Simulation summary

Within SCAN, M'-lutetium tantalate (P2/c, No. 13) (remark: doubtful: it includes the strain energy of another functional's geometry) is found to have an enthalpy of formation of -3.55 eV atom⁻¹. Within DFT (PBEsol), Ta2WMoN4 (P2/m) is found to have a DOS near E_F (about ±0.4 eV) of 0.390 states/eV per atom. A neutral Nb vacancy in Y3NbO7 (C2221) (44-atom cell) was studied in DFT (PBEsol), where its total spin moment m_s of the cell equals 5 Bohr magnetons and its largest atomic spin magnetic moment equals 0.821 Bohr magnetons. A neutral Ti-site vacancy (next to 1 Al, 12 Mn and 3 Ti) in AlMn8Ti3 (P3m1, No. 156) (36-atom host supercell, chemical potentials taken from the elemental phases) was studied in DFT (PBEsol), where its ΔE_f equals 4.46 eV. Within r2SCAN+rVV10, NiSn2F6 (P-3, No. 147) (remark: doubtful: it includes the strain energy of another functional's geometry) is found to have an enthalpy of formation of -2.28 eV atom⁻¹. A substitutional S impurity at the Cl site in TlMgCsCl6 (P312, No. 149) (sublattice concentration 1/18) was studied in r2SCAN+D3(BJ)-ATM, where its total spin moment m_s of the cell equals 1 Bohr magnetons and its largest atomic spin magnetic moment equals 0.728 Bohr magnetons. Within DFT (PBEsol), KTeOF3 (P21) is found to have an a-axis length of 6.030 Å, a c lattice constant of 7.801 Å and a lattice parameter β (conventional cell) of 91.47 deg. Y5Sc3As8 (R-3m) was studied in mBJ, where its computed electronic band gap equals 0.00 eV.